Calculated properties

crystal	space group	system	functional	computed direct gap Eg,dir [eV]
tetragonal Sc₂GaN₃	I4/mmm, tetragonal	at 3 GPa	GLLB-SC	1.964